When a Ti dopant on a Ta site (TiTa) in TaMn<sub>2</sub>Ga (Fm-3m) (1 in 8) is calculated with r2SCAN meta-GGA (remark: doubtful), the density of states within about 0.4 eV of the Fermi level is 0.588 states/eV per atom, the spin polarisation near the Fermi level is -5.75 %, the net spin moment of the cell is 39.79 μB and the largest spin moment on one atom is 3.199 μB.
When a neutral Ni-on-Cr antisite (NiCr) in CrNi<sub>3</sub> (P6<sub>3</sub>/mmc) (24-atom cell, Ni-rich) is calculated with DFT (PBEsol), the defect formation energy is 0.0 eV.
When CoMoP<sub>2</sub> (P6<sub>3</sub>/mmc) is calculated with DFT (PBEsol), the volume is 13 Å³ per atom.
When Pd substituting for Si in Hf2Si (I4/mcm) (1 in 8) is calculated with MACE-MPA-0 (machine-learned potential), the substitution energy is 1.1 eV.
When a neutral Zn-on-Mg antisite (ZnMg) (4-fold site) in Mg<sub>5</sub>Zn<sub>4</sub>Al<sub>4</sub> (P-1) (26-atom cell, from the pure elements) is calculated with DFT (PBEsol), the defect formation energy is 0.1 eV.
We ran BEEF-vdW on Ge substituting for Ga in Sc4Pd2CuGa (R-3m) (1 in 4) and found that its density of states within about 0.4 eV of the Fermi level is 0.783 states/eV per atom.
When WPt<sub>12</sub>Cu<sub>3</sub> (P4/mmm) is calculated with AM05 (remark: doubtful: it includes the strain energy of another functional's geometry), the energy of formation is -0.2 eV per atom.
We ran HSE06 hybrid DFT on Lu substituting for In in hexagonal InGaO3 (P63/mmc) (1 in 6) and found that its calculated widest gap near the Fermi level is 3.474 eV and its calculated gap between filled and empty levels is 3.474 eV. Measurements on undoped InGaO3 (β-Ga2O3 type, C2/m) find a band gap of 3.3 eV (approximate).
We ran PET-OMat-S (machine-learned potential) on MnFeCoPd (P4mm) (remark: doubtful: it relaxed to a cell whose proportions differ from the given one's by over 8%) and found that its bulk modulus is 129 GPa.
When a Hg dopant on an Al site (HgAl) (8-fold site) in MnIr<sub>2</sub>Al<sub>3</sub> (P4/mmm) (1 in 12) is calculated with DFT-LDA, the density of states within about 0.4 eV of the Fermi level is 0.444 states/eV per atom, the spin polarisation near the Fermi level is -26.31 %, the net spin moment of the cell is 8.382 μB and the largest spin moment on one atom is 2.086 μB.
We ran DFT (PBEsol) on CsRbPtC<sub>2</sub> (P3m1) (remark: without LO-TO splitting) and found that its top optical phonon is 1794 cm⁻¹.
We ran PBEsol+D3(BJ) on an Au<sub>3</sub>SnBi<sub>3</sub>(10-11) slab (R-3) (13.6 Å film) (remark: doubtful: it includes the strain energy of another functional's geometry) and found that its surface energy is 0.9 J/m².
When a Cu dopant on a Ni site (CuNi) (site 2 of 2) in Pt<sub>5</sub>Ni<sub>3</sub> (P4/mmm) (16.7% Cu) is calculated with vdW-DF-C09, the density of states within about 0.4 eV of the Fermi level is 1.402 states/eV per atom, the spin polarisation near the Fermi level is -27.24 %, the net spin moment of the cell is 6.317 μB and the largest spin moment on one atom is 0.769 μB.
When In substituting for Al (next to 1 As and 3 Sb) in Al4PAsSb2 (P3m1) (1 in 36) is calculated with r²SCAN+D3(BJ)-ATM, the calculated widest gap near the Fermi level is 0.711 eV and the calculated gap between filled and empty levels is 0.711 eV.
We ran GW (G₀W₀@r²SCAN) on a LiSrAs(010) slab (Pnma) (9.0 Å film) and found that its calculated smallest direct gap is 2.040 eV.
When Ba3SrTiCoO8 (Amm2) is calculated with DFT (PBEsol), the energy of formation is -2.6 eV per atom.
We ran HSE06 hybrid DFT on a neutral Mg-on-La antisite in Mg2LaAg (F-43m) (64-atom cell, from the pure elements) (remark: doubtful: it includes the strain energy of another functional's geometry) and found that its defect formation energy is 1.4 eV.
When Rb<sub>2</sub>MnCl<sub>5</sub>Br (I4mm) is calculated with DFT-LDA, the calculated widest gap near the Fermi level is 0.881 eV and the calculated gap between filled and empty levels is 0.881 eV.
We ran HSE06 hybrid DFT on a Sb dopant on a Cu site (SbCu) in copper(I) tetracyanoborate (P-43m) (1 in 4) and found that its calculated widest gap near the Fermi level is 2.266 eV and its calculated gap between filled and empty levels is 2.266 eV.
We ran GW (G₀W₀@r²SCAN) on Mo substituting for Si in Ba3SiO5 (I4/mcm) (1 in 4) (remark: doubtful) and found that its calculated widest gap near the Fermi level is 1.837 eV.
We ran OFR2 on La<sub>8</sub>As<sub>3</sub>P<sub>3</sub>N (R-3m) and found that its density of states within about 0.4 eV of the Fermi level is 0.561 states/eV per atom.
We ran r2SCAN meta-GGA on a neutral Ge-on-Sn antisite (GeSn) (next to 1 Ge and 3 Sn) in ordered Sn<sub>0.5</sub>Ge<sub>0.25</sub>Si<sub>0.25</sub> (P-3m1) (32-atom cell, from the pure elements) and found that its defect formation energy is -0.2 eV.
We ran r2SCAN meta-GGA on a Rb<sub>2</sub>NaIrBr<sub>6</sub>(11-20) slab (P-3m1) (11.0 Å film) and found that its ionization potential is 5.6 eV.
When the (100) surface of ZrCoGe (P4/nmm) (7.6 Å film) is calculated with MACE-MPA-0 (machine-learned potential), the surface energy is 2.1 J/m².
When a Ti dopant on an Al site (TiAl) in silver aluminium telluride (I-42d) (1 in 8) is calculated with r2SCAN meta-GGA, the lattice constant a is 6.390 Å, the lattice constant c is 12.13 Å, the mean distance from the doped site to its 4 nearest neighbours is 2.693 Å and the change in volume per atom is 0.571 %.
When a zinc diarsenide(001) slab (P4<sub>3</sub>2<sub>1</sub>2) (4.8 Å film) is calculated with r2SCAN meta-GGA, the ionization potential is 5.1 eV.
When an Al dopant on a Ge site (AlGe) (site 1 of 2) in ordered Y<sub>4</sub>Ge<sub>2.5</sub>Sn<sub>0.5</sub> (I-4) (20% Al) is calculated with r2SCAN meta-GGA, the density of states within about 0.4 eV of the Fermi level is 0.460 states/eV per atom.
When NbWCl<sub>8</sub> (C2) is calculated with rev-vdW-DF2, the volume is 23 Å³ per atom.
We ran DFT (PBEsol) on the (001) surface of V2Pd3 (Cmcm) (4.3 Å film) and found that its work function is 4.8 eV.
We ran r2SCAN meta-GGA on NbRuAl<sub>2</sub> (P4/mmm) and found that its energy of formation is -0.6 eV per atom.
We ran DFT-LDA on a FeCo<sub>4</sub>Ni<sub>8</sub>(110) slab (C2/m) (9.5 Å film) (remark: doubtful: it includes the strain energy of another functional's geometry) and found that its surface energy is 3.5 J/m².
We ran HSE06 hybrid DFT on the (010) surface of La3Rh4Ga2 (C2/m) (6.3 Å film) and found that its work function is 3.0 eV.